Simulation summary

formula; symmetry; method; volume [Å³ per atom]
AgCd2GaSe4; I-42m; DFT (PBEsol); 26.2